Computed values

When C-substituted rutile TiO2 (1 C_Ti per 8-f.u. cell) (stress-free, space group Cm) is calculated with r2SCAN+rVV10 (remark: not checked against measurements), the effective CN of C atoms is 3, the largest C displacement magnitude u_max from ideal positions is 1.14 angstrom and the largest O displacement magnitude u_max from ideal positions is 0.40 angstrom.